[r2SCAN ΔSCF on r2SCAN+rVV10 geometries] bare W(110), Nb atom (in Cl2Nb; bonded to 2 Cl, and to 4 W of the surface) of reacted NbCl5 (split into Cl2Nb (on W) and 3 × Cl (on W)), coverage 0.88 per nm² (remark: its lab check passed, but had no case like this; its calibration, in a metal, may not carry over; other products may be lower; less sure for a transition metal in a compound): binding energy of the Nb 3d5/2 photoemission line (zero at the Fermi level, calibrated using one measured line) = 203.36 eV
[r2SCAN ΔSCF on r2SCAN+rVV10 geometries] amorphous HfO2 surface at a coverage of 6.7 OH per nm², Nb atom (bonded to 5 Cl, and to O of the surface) of intact adsorbed NbCl5, coverage 0.84 per nm² (remark: its lab check passed, but had no case like this; one small patch, and a learned potential made the glass; its calibration, in a metal, may not carry over; a bond of the surface opens; less sure, as electrons probably drifted into a level that the hole pulls down; less sure for a transition metal in a compound): Nb 3d5/2 core ionization energy (relative to the vacuum level of the surface with no adsorbate, calibrated using one experimental peak) = 212.03 eV